Calculated properties

crystal  space group  system  method  remark  distance between the Nb-Al neighbours that the load stretches most (at 18% tensile strain) [Å]  distance between the Nb-Al neighbours that the load stretches most (at 21% tensile strain) [Å]  distance between the Nb-Al neighbours that the load stretches most (at 24% tensile strain) [Å]  distance between the Nb-Al neighbours that the load stretches most (at 27% tensile strain) [Å]  distance between the Nb-Al neighbours that the load stretches most (at 30% tensile strain) [Å]
NbAl3  I4/mmm  D0₂₂ structure, uniaxial strain normal to (001), lateral dimensions fixed  DFT-r2SCAN  past the first instability in r2SCAN  3.173  3.224  3.276  3.328  3.381